optPBE-vdW predicts that Ag3FO4Te [No. 215] has a density of states within about 0.2 eV of the Fermi level of 0.348 states/eV per atom. PBEsol predicts that N5NbTa2V2 [No. 156] has a formation energy of -1.3 eV per atom. PBEsol predicts that AlBa2InO5 [No. 42] has a mean electronic relative permittivity of 4.353 and a long-wavelength refractive index (mean over directions) of 2.086. PBEsol gives CrTa3 [No. 123] (keeping the Ta3W lattice) a magnetic moment of 0.0 μB per atom. MACE-MPA-0 (machine-learned potential) gives ordered InP0.8Sb0.2 [No. 44] ((100) biaxial strain, ε = -1.2%) an energy relative to the unstrained cell of 2.660 meV/atom and a mean in-plane stress, positive in tension of -1.267 GPa. PBEsol predicts that AlAs3GaIn2N [No. 8] (remark: without LO-TO splitting) has a highest zone-center phonon of 595 cm⁻¹. HSE06+D3(BJ) predicts that BaGa2H6 [R3m] (remark: doubtful) has a hole mass (harmonic mean over directions) of 0.963 m_e. PBEsol predicts that SnTi [No. 194] has a lowest optical phonon at the zone centre (negative if imaginary) of 118.8 cm⁻¹. OFR2 gives CoNiCu4 [P2/m] a magnetic moment of 0.3 μB per atom. MACE-MPA-0 (machine-learned potential) gives AlGaO2S2Zn [No. 5] ((001) biaxial strain, ε = +1%) (remark: without LO-TO splitting) a highest zone-center phonon of 661 cm⁻¹. r2SCAN+D3(BJ)-ATM gives ClK2O6Y [No. 225] an electron effective mass of 0.61 electron masses. PBEsol predicts that CaO4Ru [No. 88] (remark: without LO-TO splitting) has a highest zone-center phonon of 819 cm⁻¹. EAM (force field) gives Ag3Cu5 [No. 65] a shear modulus (Hill average) of 25.19 GPa, a Young's modulus (Hill average) of 70.26 GPa, a highest zone-centre vibration of the computed cell of 216.7 cm⁻¹, a Poisson's ratio (Hill average) of 0.395, a longitudinal speed of sound in a polycrystal of 3.943 km/s and a transverse speed of sound in a polycrystal of 1.644 km/s. r2SCAN+SOC gives AlGeHf2Si [No. 44] a density of states within about 0.2 eV of the Fermi level of 0.349 states/eV per atom. rVV10 predicts that 1T-VSe2 [P-3m1] (+1.6% biaxial strain in the (0001) plane) has a lowest optical phonon at the zone centre (negative if imaginary) of 131.6 cm⁻¹. MACE-MPA-0 (machine-learned potential) gives Cd2KMg2P3 [No. 166] (remark: without LO-TO splitting) a highest zone-center phonon of 335 cm⁻¹.